{"compound": "CuPt-ordered In2PAs", "space_group": "R3m", "system": "+1% uniaxial strain along [0001]", "method": "PBEsol", "cell volume per atom [Å3/atom]": 27}
{"compound": "Zr3MoC4", "space_group": "C2/m", "system": "+4.5% uniaxial strain along [001]", "method": "r²SCAN", "cell volume per atom [Å3/atom]": 13}